| compound | symmetry | case | theory | remark | ¹³⁹La isotropic hyperfine coupling constant [MHz] | ¹³⁹La dipolar hyperfine term A_dip (A∥ = A_iso + 2A_dip) [MHz] |
|---|---|---|---|---|---|---|
| hexagonal lanthana | P-3m1 | hafnium–nitrogen defect pair (Hf_La–N_O), charge +1, spin 1/2, on the O site with 6 La at a mean 2.73 Å, about C1 symmetry, nucleus: La with 6 O at 2.35 to 2.75 Å and 1 N at 2.82 Å, 2.82 Å from the atom with the most spin | HSE06 | this charge is never the stable one; the isotropic part lacks core polarization | 16.2 | 13.9 |